- hydrogen-covered silicon (001)-2×1 surface with a single subsurface phosphorus atom immediately under the reacting site, reaction GeH4(g) + H* → GeH3* + H2(g) (exchange with a surface group; the molecule's Ge atom gives one of its own H atoms to the leaving group, and takes the surface's) at a surface Si atom, lateral cell area of 2.36 nm²: r²SCAN+rVV10 (remark: the saddle covers only part of the step) change in activation energy on including ZPE, with the adsorbed state as the initial state -0.13 eV, zero-point energy correction to the transition-state energy relative to the separated reactants -0.09 eV
- polar orthorhombic (Pca21) ZrO2 with Sc on 3.12% of the cation sites and Nb on 3.12% of the cation sites, stress-free, one quasi-random Zr30ScNbO64 cell, uniform polarization reversal with the polar and spacer layers swapping roles: r2SCAN (remark: not checked against measurements) total energy change on polarization reversal with the dopant configuration frozen -0.3 meV per formula unit, P_s along c (ΔP/2) 51.6 μC/cm2
- the reaction ZnCl2* → ZnCl* + Cl* on Rh(111) precovered with 11.9 Zn per nm², 1.01 nm² cell: RPBE//rev-vdW-DF2 (remark: the surface itself rearranges; the layer rearranges into a higher form than its reference, and a lower one may exist) reverse activation barrier from the separately adsorbed products 0.15 eV
- β-Si₃N₄ (0001) with surface densities of 6.0 nm⁻² for NH₂ and 6.0 nm⁻² for NH, Cl atom (in AlCl2H5HfN3; bonded to Al) of the adsorbed product of the step Hf-N-H* + AlCl3 → Hf-N-AlCl2* + HCl (earlier: HfCl4 binds at N-H and loses Cl as HCl, then NH3 replaces the grafted group's Cl with NH2, releasing HCl (three times)), adsorbate coverage of 0.67 per nm²: HSE06 ΔSCF on r²SCAN+rVV10 geometries (remark: its lab check passed, but had no case like this; the product may have lower forms) Cl 2p3/2 core ionization energy (relative to the vacuum level of the surface with no adsorbate, calibrated using one experimental peak) 202.54 eV
- protolytic equilibrium [PtCl₂(OH)₂(H₂O)₂] ⇌ [PtCl₂(OH)₃(H₂O)]⁻ + H⁺ in aqueous medium: LC-ωPBE-D3(BJ)/SMD//B3LYP-D4 with no outer waters and a literature proton hydration energy (remark: the same calculation in ωB97M-V/SMD missed its lab check; the method's mean absolute error on like measurements is 4.1 log units) pK_a at 25 °C 4.1
- C₂H₄/Pt(111): rev-vdW-DF2 adsorption zero-point energy difference, adsorbed minus free state 0.07 eV, net Bader charge of the adsorbate 0.06 e, ΔWF on adsorption, 1.29 nm² per adsorbate -0.46 eV, highest-frequency harmonic mode of the adsorbate 3050 cm⁻¹
- reaction MoO₂ClI(g) + e⁻ → MoOClI(g) + O⁻(g): r²SCAN-D4//ωB97X-D3(BJ) (remark: not checked against measurements) 0 K thermochemical threshold energy 4.87 eV
- gas-phase formation of the bare Si⁺ ion via e⁻ + Si(NC₄H₈) → Si⁺ + NC₄H₈ + 2e⁻, ligand: pyrrolidino: r²SCAN-D4//ωB97X-D3(BJ) (remark: not checked against measurements) 0 K thermochemical threshold energy 12.02 eV
- amorphous Ga₂O₃, O atom (bonded to 3 Ga at 1.87 to 1.96 Å), defect-free, melt-quenched sample 3: r²SCAN with semicore states (remark: such values missed their lab check; a learned potential made the glass) ¹⁷O quadrupole coupling C_Q (eQV_zz/h) 4.46 MHz
- P21/c monoclinic phase of Hf₀.₅Zr₀.₅O₂ with Tm dopants at 18.8% of cation sites and charge-neutralizing O vacancies at 4.69% of sites, zero pressure, one Hf₁₃Zr₁₃Tm₆O₆₁ SQS: PBEsol mean static dielectric constant at fixed strain 18.2, smallest eigenvalue of the static ε_r tensor at zero strain change 16.0, median principal value of the static relative permittivity tensor, constant strain 18.7, largest principal static ε_r at constant strain 19.8
- the gas-phase dissociative ionization e⁻ + Zn(iPr)2 → Zn(iPr) + iPr⁺ + 2 e⁻: r²SCAN-D4//ωB97X-D3(BJ) (remark: not checked against measurements) 0 K thermochemical threshold energy 9.67 eV
- W₂CoB₂ (space group No. 71): r2SCAN (remark: not checked against measurements) G/A (ballistic) across (001) 0.555 ×10¹⁵ S/m², G/A (ballistic) across (100) 0.728 ×10¹⁵ S/m², G/A (ballistic) across (010) 0.829 ×10¹⁵ S/m², G/A (ballistic) across (110) 0.750 ×10¹⁵ S/m², G/A (ballistic) across (101) 0.703 ×10¹⁵ S/m², G/A (ballistic) across (011) 0.761 ×10¹⁵ S/m²
- amorphous HfO₂ film surface with an areal OH density of 6.7/nm², reaction [C5H7O2]* + HfCp(NMe2)3 → NMe2* + [C5H7O2]Hf(C5H5)(NMe2)2* (HfCp(NMe2)3 = (cyclopentadienyl)tris(dimethylamido)hafnium) at a full inhibitor layer of acetylacetone (enol) (bound by Hacac + OH* → C5H7O2* + H2O; 3.3 per nm²), less one molecule per cell,, slab cell with a surface area of 1.19 nm²: ωB97M-V//r²SCAN+rVV10 (remark: not checked against measurements; one patch of a glass that a learned potential made; other bonds change too) ΔE, separated reactants → adsorbed products -0.10 eV
- amorphous SiO2 with 4.1 Si-CH3 per nm², Al atom (bonded to 3 Cl, and to O of the surface) of intact adsorbed AlCl3, coverage 0.69 per nm²: HSE06 ΔSCF on r²SCAN+rVV10 geometries (remark: its lab check passed, but had no case like this; one small patch, and a learned potential made the glass; its calibration, in a metal, may not carry over) Al 2p3/2 core ionization energy (relative to the vacuum level of the surface with no adsorbate, calibrated using one experimental peak) 80.08 eV
- GeH₄ on an initially clean (110) surface of RuAl, coverage 1.00 per nm², reacted: split into GeH2 (on Ru) and 2 × H (on Ru), 2 Ge-H bonds opened: rev-vdW-DF2 (remark: the same calculation in r2SCAN+rVV10 missed its lab check) reactive adsorption energy from the gas (negative if exothermic) -2.95 eV
- In-Ga-O in the amorphous phase (In:Ga at. ratio 3:1), In atom (bonded to 6 O at 2.09 to 2.21 Å), defect-free, melt-quenched sample 1: LAK on r²SCAN geometries (remark: such values missed their lab check, which had only other elements; a learned potential made the glass) ¹¹⁵In NQCC (C_Q) 135 MHz
- amorphous InGaZnO₄, O atom (bonded to 1 In, 1 Ga and 1 Zn; to 1 In, 1 Ga and 2 Zn without the defect; 3.61 Å from the defect) at an O vacancy holding two H (charge 0; as one H on metal and a hydroxyl; the missing O was bonded to 3 In; nearest metals In at 2.0 Å, In at 2.1 Å, In at 2.3 Å, Zn at 3.0 Å and Zn at 3.2 Å): HSE06 on r²SCAN geometries (remark: such values missed their lab check; a learned potential made the glass; it may ionize in a larger cell; includes a lasting rearrangement of the glass) ¹⁷O quadrupole coupling C_Q (eQV_zz/h) 5.99 MHz
- wurtzite GaN (space group P63mc), vacancy of N next to interstitial H, net spin 1 μB at charge +1 and 0 μB at charge 0: HISS (remark: one charge is never the lowest (negative U); such values missed their lab check) vertical photoluminescence energy for electron capture at charge +1 0.32 eV, vertical absorption energy for exciting an electron from the defect at charge 0 to the conduction band 2.70 eV, vertical transition energy for radiative hole capture, initial charge state 0 1.35 eV, vertical excitation energy from the VBM to the defect level, initial charge state +1 3.74 eV
- Si₂N₂O (space group No. 36), substitutional Fe on the Si site, charge -2, spin 2, about C1 symmetry, nucleus: Si with 1 O at 1.65 Å and 3 N at 1.65 to 1.75 Å, 3.06 Å from the atom with the most spin: DD-PBE0 on HSE06 geometries (remark: the isotropic part lacks core polarization) ²⁹Si a_iso -2.08 MHz, A_dip(²⁹Si) (A∥ = A_iso + 2A_dip) -0.54 MHz
- Ti(NH₂)Cl₃* → Ti(HCl)(NH)Cl₂* on N/Ti-terminated TiN(100): harmonic transition-state theory on r²SCAN+rVV10//rev-vdW-DF2 (remark: the same calculation in rev-vdW-DF2 missed its lab check on barriers) log10 k_fwd (s⁻¹) at 200 °C -15.0, log10 k_fwd (s⁻¹) at 300 °C -9.7, log10 k_fwd (s⁻¹) at 400 °C -5.9, log10 of the reverse rate constant in s⁻¹ at 300 °C 10.9
- gas-phase dissociative ionization e⁻ + InMe2(OiPr) → InMe2 + OiPr⁺ (rearranged) + 2 e⁻: ωB97M-V//ωB97X-D3(BJ) (remark: not checked against measurements) 0 K thermochemical threshold energy 9.02 eV
- the reaction CHCHO* → C2H2* + O* on Mo(321): harmonic transition-state theory on r²SCAN+rVV10//rev-vdW-DF2 (remark: the same calculation in rev-vdW-DF2 missed its lab check on barriers) log10 k_fwd (s⁻¹) at 200 °C 9.6, log10 k_fwd (s⁻¹) at 300 °C 10.2, log10 k_fwd (s⁻¹) at 400 °C 10.6, log10 of the backward rate constant in site⁻¹ s⁻¹ at 300 °C and unit coverages -7.7
- interstitial H in amorphous In-Ga-Zn-O with an In:Ga:Zn atomic ratio of 3:1:1, N = 168 atoms, sample 2, E_F − E_CBM = 0, with respect to ½H₂: HISS (remark: a learned potential made the glass; the activation energy is too high, to judge by measurements; the highest saddle's energy is only estimated) formation energy of the most stable site plus percolation barrier for migration, charge +1 0.52 eV
- oxygen interstitial in an amorphous Ta₂O₅ capacitor stack with TiN(001) electrodes and 5.2 additional O atoms per nm², d = 1.8 Å from the electrode's outermost plane, interface 2, 8.6×10¹³ cm^-2: HSE06 (remark: one site in one model; includes another atom's leaving its site) ΔN_Bader of the electrode due to the defect (positive for electrons gained) -1.41, net Bader charge of the O atom -1.07 e
- gaseous Mo(CO)(PMe3)⁺, sextet, cation of: carbonyl(trimethylphosphine)molybdenum: ωB97X-D3(BJ) energy of zero-point vibrations 3.335 eV
- the aqueous cleavage of the Si-Ge bond of SiHF2-GeH3 (a cluster model of SiGe) by OH⁻, 3 further explicit waters, etchant at 1 mol/L, associative path: ωB97M-V/C-PCM//B3LYP-D4 (remark: this method missed its lab check; no saddle was found, so a constrained structure stands in for it) Gibbs energy of activation for TS1 measured from the separated reactants (Si-O formation and H transfer, 25 °C) 36.0 kJ mol⁻¹
- P21/c monoclinic phase of HfO₂ with B dopants at 12.5% of cation sites and charge-neutralizing O vacancies at 3.12% of sites, zero pressure, one Hf₂₈B₄O₆₂ SQS: PBEsol (remark: not checked against measurements) mean high-frequency relative permittivity 4.62
- zinc-blende AlP (space group F-43m), As on Al's site, charge +2: HSE06 As–P distance to the 4 nearest P neighbors 2.35 Å, As–P bond-stretching force constant (4 nearest P neighbours) 6.6 eV/Å²
- gas-phase conversion of Ti(N(CH₃)₂)4 to Ti(N(CH₃)₂)3(SiH₃) by Si₂H₆ with elimination of SiH₃N(CH₃)₂: ωB97M-V//ωB97X-D3(BJ) (remark: not checked against measurements) enthalpy of reaction at 298 K 26.0 kJ mol⁻¹, reaction Gibbs energy Δ_rG at 100 °C and 1 bar 20.2 kJ mol⁻¹, reaction Gibbs energy Δ_rG at 200 °C and 1 bar 18.2 kJ mol⁻¹, reaction Gibbs energy Δ_rG at 300 °C and 1 bar 16.1 kJ mol⁻¹, reaction Gibbs energy Δ_rG at 400 °C and 1 bar 14.1 kJ mol⁻¹
- the aqueous oxidation of the Si-H bond of Si(GeH3)(SiH3)(OH)-H (a cluster model of SiGe) by peracetic acid, 3 further explicit waters, etchant at 1 mol/L, multistep oxidation: PBE0-D3(BJ)/SMD//B3LYP-D4 (remark: this method missed its lab check; the change with temperature is unreliable) log10(k_Eyring/s⁻¹) per bond at 80 °C with 1 mol/L etchant -1.4
- isolated neutral Fe–Au atom pair, lowest-energy spin-unrestricted solution found: scalar-relativistic ωB97M-V (remark: unlike r2SCAN's) number of unpaired electrons (n_α − n_β) at r = 1.5 Å 3
- Au (space group No. 225), Co replacing Au at the coherent twin interface with (111) twin plane: r2SCAN (remark: not checked against measurements; an electronic state is unsure) segregation energy at the site closest to the fault plane (negative = bound) 0.067 eV, minimum segregation energy among sites near the fault, negative if attractive 0.012 eV